First-principles data

Crystal, Symmetry, System, Functional, Remark, Result, experiment
Ge₄H, -, "two-dimensional crystal, Cl substituted for the outermost H atoms", PBEsol, -, E_vac − EF 5.87 eV, -
(112̄0) ordered Ga₀.₂Al₀.₈P₀.₈As₀.₂ surface, R3m, film thickness 7.8 Å, PBEsol, doubtful: the cell isn't fully relaxed, EA 4.42 eV, -
CuAu-I Al₀.₅Ga₀.₅As, -, -, PBE, -, V/N 23.8 Å³/atom, -
(0001) α-quartz silica surface, -, film thickness 11.0 Å, PBE, -, surface energy σ 2.17 J/m², "SiO2 (quartz, P3121): mean surface energy 0.78 J/m² (powder)"
Sn₃PbTe₄, Pm3̄m, -, PBE, -, enthalpy of formation -0.32 eV/atom, -
NbWSe₂Te₂, P6̄m2, "Se-site P, sublattice concentration 1/8", rev-vdW-DF2, doubtful, electronic DOS in a window of about ±0.4 eV centered on the Fermi energy 0.578 states/eV per atom, -
In6Se3TeS2, Cm, -, PET-OMat-S+D3(BJ) (machine-learned potential), -, shear modulus (VRH average) 14.16 GPa; isotropic Young's modulus in the Voigt–Reuss–Hill (VRH) scheme 36.00 GPa; frequency of the highest optical mode at Γ in the computed cell 275.6 1/cm; In₂SeS–In₂SeTe mixing energy (R3m endmembers as reference) -3.899 meV atom⁻¹, -
Na3I2Cl, C2/c, -, PBEsol, -, average distance between Cl and its 6 nearest neighbours 2.948 Å; average distance between I and its 6 nearest neighbours 3.157 Å, -
indium monotelluride, R3m, "two-dimensional crystal, 1 layer thick", LAK, -, valence band maximum below the vacuum level 5.67 eV, -
LiMg₆GaO₈, P4/mmm, -, r²SCAN, -, theoretical largest Eg near the Fermi energy 3.052 eV; theoretical E_LUMO − E_HOMO 3.052 eV, -
hafnium, -, "thin film exposing the (112̄0) face, ca. 10 Å thick, outermost hafnium exchanged for niobium", PBE, -, E_vac − EF 3.90 eV, -
(100) Cd₃SSeTe surface, Imm2, film thickness 6.6 Å, PBEsol, doubtful: it includes the strain energy of another functional's geometry, surface energy σ 0.34 J/m², -
Mg2AlNbO6, R3, "Ge substituting for Al, 1 in 4", LDA, -, "unit-cell parameter a 5.032 Å; c lattice constant 13.66 Å; ⟨dNN⟩ (dopant site, 6-fold coordination) 1.940 Å; change in cell volume per atom 0.814 %", -
ruthenium(IV) oxide, P4₂/mnm, -, rev-vdW-DF2, -, electronic DOS in a window of about ±0.2 eV centered on the Fermi energy 0.554 states/eV per atom, -
(101̄0) Ti₂NbN₃ surface, P3̄m1, film thickness 7.8 Å, LDA, -, electronic DOS in a window of about ±0.2 eV centered on the Fermi energy 0.542 states/eV per atom, -
MgCuClBr₃, Cm, "two-dimensional crystal, 2L", PBE+D3(BJ), doubtful, E_vac − EF 6.49 eV, -
Cs₃La₃Si₂I₄, Cc, -, PET-OMat-S (machine-learned potential), -, shear modulus (VRH average) 5.92 GPa; isotropic Young's modulus in the Voigt–Reuss–Hill (VRH) scheme 15.75 GPa, -
(100) ordered Al₀.₅Ga₀.₅N surface, Pca2₁, film thickness 13.7 Å, PBE, -, theoretical smallest valence-to-conduction band gap at the same k-point 2.206 eV, -
Cu₄Al₃, R3̄m, -, PET-OMat-S (machine-learned potential), -, V/N 13.6 Å³/atom, -
(010) monoclinic hafnia surface, P2₁/c, film thickness 7.8 Å, HSE06@PBE, -, valence band maximum below the vacuum level 4.93 eV, -
MgCdS2, P3m1, "(11-20) surface, 4.1 Å film", revPBE+D3, -, valence band maximum below the vacuum level 6.45 eV, -
monoclinic InGaO₃, C2/m, "Ga-site Sn, sublattice concentration 1/6", PBEsol, doubtful: it includes the strain energy of another functional's geometry, substitutional energy 1.98 eV, -
(0001) C40 chromium disilicide surface, -, film thickness 8.5 Å, PBE, doubtful, E_vac − EF 4.23 eV, CrSi2 (P6222): work function 3.7 eV
HgZn4Se3Te2, R3m, "(11-20) surface, 6.2 Å film", r²SCAN, -, valence band maximum below the vacuum level 5.61 eV, -